Calculated properties

rhodium metal, S substitutional; PBEsol (remark: this method missed its lab check); lowest eigenvalue of the elastic dipole tensor (positive for lattice expansion) 2.0 eV; P_2, elastic dipole tensor eigenvalue with P_1 ≤ P_2 ≤ P_3 (positive for expansion) 2.0 eV; maximum eigenvalue of the elastic dipole tensor P_ij (positive = expansive) 4.1 eV
amorphous HfO2 with 6.7 F/nm², reaction Hf(CH3)2* + 2 F* → Hf vacancy + HfF2(CH3)2(g) at a top Hf atom (originally bonded to 5 F and 1 O), surface unit cell of 1.19 nm²; HSE06-D3(BJ)//r²SCAN+rVV10 (remark: not checked against measurements; a state may be metastable; one patch of a glass that a learned potential made; the surface is metastable, as it has a lower form); energy change on desorption of the etch product 3.66 eV
SiOH(ads) → OH(ads) + Si(ads) on the Mo(321) surface; optB88-vdW//rev-vdW-DF2 (remark: not checked against measurements); reaction energy at infinite separation of the adsorbed species -0.99 eV
monoclinic YAl3N4 in Cm, No. 8, W dopant on an Al site, ordered alloy, Wyckoff position 2a, coordinated by 4 N at an average distance of 1.96 Å, chemical potentials referenced to the elemental phases; rev-vdW-DF2 with HSE06 band edges (remark: not checked against measurements); ΔH_f (E_F = E_VBM + E_g/2) 3.12 eV; thermodynamically stable charge state at E_F = E_VBM + E_g/2 2 e
gas-phase dissociative electron attachment e⁻ + AlEtCl2 → AlEtCl + Cl⁻; B2GP-PLYP-D3(BJ)//ωB97X-D3(BJ) (remark: not checked against measurements); thermochemical threshold E_th(0 K) 1.53 eV
gas-phase dissociation ZrCpH3 → ZrH3 + Cp; ωB97M-V//ωB97X-D3(BJ) (remark: not checked against measurements); D_0 4.68 eV
clean GaN(0001)-2×2 with Ga adatoms, reaction GaCl3(g) → GaCl2* + Cl* (dissociative adsorption; GaCl2 goes to the Ga adatom and Cl to the Ga rest atom) at an adatom and the nearest rest atom (bare Ga and bare Ga), 1.05 nm² cell; transition-state theory on rev-vdW-DF2//r²SCAN+rVV10 (remark: r2SCAN+rVV10 missed its lab check on barriers; the saddle may be that of another motion); base-10 logarithm of the rate constant (s⁻¹) at 700 °C, with the adsorbed state as the initial state 10.5; base-10 logarithm of the rate constant (s⁻¹) at 900 °C, with the adsorbed state as the initial state 10.8; base-10 logarithm of the rate constant (s⁻¹) at 1100 °C, with the adsorbed state as the initial state 11.1
single-layer MoS2, one impact of a neutral 15 eV Ar atom, incident along the normal, on a line that passes 1.44 Å from S at the top and 1.89 Å from S at the top, slab at 0 K; PBEsol molecular dynamics (remark: not checked against measurements; one trajectory, not a mean); maximum depth reached by the incident Ar (zero at the highest slab atom, positive into the slab) -0.40 Å; greatest recoil energy of any of the slab's atoms 2.05 eV